Computed values

According to r²SCAN, a neutral Mg vacancy in Mg2Ga (P-62c) (site 6g at 0.28 0 0, Mg-rich) has a formation energy of 0.77 eV. According to r²SCAN, a neutral Ca monovacancy in hexagonal CaP (P-62m) (Wyckoff position 3g (0.64, 0, 0.5), Ca-rich limit) has a formation energy of 4.10 eV. At the r²SCAN level, a neutral vanadium monovacancy in orthorhombic V2P (Pnma) (4c position, (x, y, z) = (0.14, 0.25, 0.56), vanadium-rich environment) shows a formation energy of 1.26 eV. At the r2SCAN+U level, a neutral Mg monovacancy in rhombohedral Cu3MgFe2O8 (R-3m) (Mg-rich growth conditions) shows a formation energy of 7.16 eV. At the r²SCAN level, a neutral N monovacancy in orthorhombic Ti4InN (Cmcm) (N-rich growth conditions) shows a formation energy of 4.28 eV. At the r²SCAN level, a neutral Ba monovacancy in monoclinic Ba2BiTaO6 (Ba-rich growth conditions) shows a formation energy of 6.83 eV. According to r²SCAN, a neutral Ba monovacancy in cubic BaB6 (Pm-3m) (Ba-rich growth conditions) has a formation energy of 6.13 eV. According to r²SCAN, a neutral C vacancy in KHo(CO3)2 (C2/c) (C-rich) has a formation energy of 6.74 eV. At the r²SCAN level, a neutral As monovacancy in monoclinic AgZnAsS3 (Cc) (As-rich growth conditions) shows a formation energy of 2.44 eV. At the r²SCAN level, a neutral Rh monovacancy in gamma-SrRh2As2 (Rh-rich growth conditions) shows a formation energy of 1.03 eV. According to r²SCAN, a neutral Sr vacancy in SrSc2O4 (Pnma) (Sr-rich) has a formation energy of 8.25 eV. At the r2SCAN+rVV10 level, a neutral Al monovacancy in cubic In3AlSb4 (P-43m) (Al-rich growth conditions) shows a formation energy of 2.57 eV. According to r2SCAN+rVV10, a neutral Nb monovacancy in orthorhombic Nb2PS10 (P21212) (4c position, (x, y, z) = (0.21, 0.75, 0.43), niobium-rich environment) has a formation energy of 5.77 eV. At the r²SCAN level, a neutral Al monovacancy in tetragonal Al2AsP (P-4m2) (Al-rich growth conditions) shows a formation energy of 4.96 eV. According to r²SCAN, a neutral F vacancy in Ba2Cu5F14 (C2/c) (site 8f at 0.03 0.07 0.64, F-rich) has a formation energy of 3.56 eV. According to r2SCAN+rVV10, a neutral As monovacancy in cubic AsTe (Fm-3m) (As-rich growth conditions) has a formation energy of -0.31 eV. At the r2SCAN+rVV10 level, a neutral Se monovacancy in monoclinic Mn2NbSe6 (C2/m) (under Se-rich conditions, 4i site with fractional coordinates 0.14, 0, 0.52) shows a formation energy of 0.96 eV. At the r²SCAN level, a neutral Y monovacancy in monoclinic Y5Ir2 (C2/c) (at (0.09, 0.38, 0.92), Wyckoff 8f, μ_Y at the Y-rich limit) shows a formation energy of 2.32 eV. At the r²SCAN level, a neutral Y monovacancy in tetragonal YTi2Ga4 (I4/mmm) (Y-rich growth conditions) shows a formation energy of 3.33 eV. At the r²SCAN level, a neutral Cu monovacancy in tetragonal LaScCu2 (P4/mmm) (Cu-rich growth conditions) shows a formation energy of 0.97 eV. At the r²SCAN level, a neutral vanadium monovacancy in triclinic SrBi6V4O20 (P-1) (under V-rich conditions, 2i site with fractional coordinates 0.05, 0.28, 0.76) shows a formation energy of 11.63 eV. According to r²SCAN, a neutral O monovacancy in CaFe2O4-type BaGd2O4 (4c position, (x, y, z) = (0.38, 0.25, 0.52), oxygen-rich environment) has a formation energy of 6.85 eV. At the r2SCAN+U level, a neutral Mg monovacancy in monoclinic MgFeF4 (C2/c) (Mg-rich growth conditions) shows a formation energy of 7.10 eV. According to r²SCAN, a neutral Ca vacancy in SrCaO2 (R-3m) (Ca-rich) has a formation energy of 8.93 eV. According to r2SCAN+rVV10, a neutral Mo monovacancy in hexagonal WMoS4 (P-6m2) (Mo-rich growth conditions) has a formation energy of 7.24 eV. According to r²SCAN, a neutral Ga vacancy in CsCl-type IrGa (Pm-3m) (Ga-rich) has a formation energy of 0.09 eV. At the r²SCAN level, a neutral O monovacancy in triclinic HfTiO4 (P-1) (under O-rich conditions, 2i site with fractional coordinates 0.29, 0.04, 0.38) shows a formation energy of 5.73 eV. According to r2SCAN+rVV10, a neutral Si monovacancy in tetragonal Cd2GeSiAs4 (I-4) (Si-rich growth conditions) (remark: ends as As on Si's site beside a vacancy of As) has a formation energy of 1.98 eV. According to r²SCAN, a neutral Si monovacancy in tetragonal Zn2SnSiP4 (I-4) (Si-rich growth conditions) (remark: ends as P on Si's site beside a vacancy of P) has a formation energy of 2.34 eV. According to r²SCAN, a neutral O monovacancy in tetragonal Bi2Cu2O2SeS (P4mm) (O-rich growth conditions) has a formation energy of 3.67 eV. At the r²SCAN level, a neutral Hf monovacancy in tetragonal Hf3Ge2 (P4/mbm) (2a position, fractional coordinates 0, 0, 0, hafnium-rich environment) shows a formation energy of 3.15 eV. According to r²SCAN, a neutral vanadium monovacancy in monoclinic GaVO4 (C2/m) (V-rich growth conditions) has a formation energy of 11.83 eV.